We ran PBE+D3(BJ) on Pt$_{2}$Se$_{6}$Sn (R-3, No. 148) (remark: doubtful: the cell and its end members may not have kept one structure) and found that its mixing energy relative to PtSe$_{2}$ and SnSe$_{2}$ in the P-3m1 structure is -15.44 meV per atom.